Simulation summary

Mg2 N4 Na1 Tc1 [Pmn21, #31] was studied in r2SCAN, where its bulk over shear modulus equals 2.19, its longitudinal sound speed equals 6.78 km/s, its transverse sound speed equals 3.61 km/s, its mean sound speed equals 4.03 km/s, its Debye temperature equals 504 K and its minimum lattice thermal conductivity equals 1.4 W/(m K).

Within r2SCAN, Cl1 Hg2 P3 [C2/c, #15] is found to have a nearest neighbours (P–P) of 2.20 Å, a nearest neighbours (Hg–P) of 2.46 Å and a nearest neighbours (Hg–Cl) of 3.04 Å.

Within r2SCAN+rVV10, Ca6 Pt1 Rh1 [Amm2, #38] is found to have a width of hyperbolic range of 0.00 eV and a mean interband ε2 from 800 to 2500 nm of 31.

Within r2SCAN+rVV10 shifted to the HSE06 gap, Nd1 S2 Tl1 [R-3m, #166] is found to have a refractive index at 589 nm (across c) of 2.73 and a refractive index at 589 nm (along c) of 2.77.

Within r2SCAN, Au1 Ba1 In3 [I4mm, #107] is found to have an energy of formation of -0.61 eV per atom.

Y2MnGa8 [P4/mmm] was studied in r2SCAN, where its nearest neighbours (Mn–Ga) equals 2.52 Å, its nearest neighbours (Ga–Ga) equals 2.66 Å and its nearest neighbours (Y–Ga) equals 3.00 Å.

Within r2SCAN+rVV10, F6 Ge1 Pt1 [C2/m, #12] is found to have a bulk modulus of 41 GPa.

Ca2 Cu2 La1 [P4/mbm, #127] was studied in r2SCAN (remark: metallic, and in good metals electrons carry most of the heat), where its bulk over shear modulus equals 2.12, its longitudinal sound speed equals 3.79 km/s, its transverse sound speed equals 2.04 km/s, its mean sound speed equals 2.28 km/s, its Debye temperature equals 227 K and its minimum lattice thermal conductivity equals 0.49 W/(m K).

Cd1 O8 Ra3 Si2 [P-3m1, #164] was studied in r2SCAN, where its energy of formation equals -2.89 eV per atom.

C5H8ClN3 [C2/m] was studied in HSE06, where its calculated least direct gap equals 3.84 eV and its calculated band gap with spin-orbit coupling equals 3.72 eV.

Within r2SCAN, Ge1 Mg1 O6 Y2 [R-3, #148] is found to have a nearest neighbours (Ge–O) of 1.88 Å, a nearest neighbours (Mg–O) of 2.04 Å and a nearest neighbours (Y–O) of 2.23 Å.

Within r2SCAN+rVV10, Cs3 Pu1 S8 Tb3 [R-3m, #166] is found to have a nearest neighbours (Pu–S) of 2.71 Å, a nearest neighbours (Tb–S) of 2.76 Å and a nearest neighbours (Cs–S) of 3.48 Å.

Within HSE06, K2NaNbSe4 [I-42m] is found to have a calculated least direct gap of 2.29 eV and a calculated band gap with spin-orbit coupling of 2.23 eV.

Ag3 Mg2 Sc3 [Immm, #71] was studied in r2SCAN (remark: metallic, and in good metals electrons carry most of the heat), where its bulk over shear modulus equals 2.32, its longitudinal sound speed equals 4.62 km/s, its transverse sound speed equals 2.42 km/s, its mean sound speed equals 2.70 km/s, its Debye temperature equals 294 K and its minimum lattice thermal conductivity equals 0.70 W/(m K).

Hf1 N4 Sc4 [R-3m, #166] was studied in r2SCAN, where its states at the Fermi level equals 0.36 per eV per atom.

Ba3 Bi1 Zn3 [P63/m, #176] was studied in r2SCAN, where its states at the Fermi level equals 0.44 per eV per atom.